compound; symmetry; method; result
1:2 ordered perovskite Sr3NiTa2O9; -; r²SCAN+U; bulk elastic modulus 164 GPa
Ag1 Cl1 In2 S3; R-3m, No. 166; r2SCAN; "electric field gradient (EFG) V_zz at silver nuclei 14.6 ×10²¹ V/m²; EFG asymmetry parameter η at the Ag site 0.00; electric field gradient (EFG) V_zz at sulfur nuclei 1.50 ×10²¹ V/m²; EFG asymmetry parameter η at the S site 0.94; size of the S NMR quadrupolar coupling C_Q 2.52 MHz; max. NQR freq. (S) 1.43 MHz"